Calculated properties

crystal  symmetry  functional  remark  formation energy referenced to the Fm-3m phases of AgF and AgCl [meV/atom]
Ag3Cl2F  #139  PBE  doubtful: the cell and its end members may not have kept one structure  7.268
Ag3ClF2  #139  SCAN  doubtful: it includes the strain energy of another functional's geometry  15.64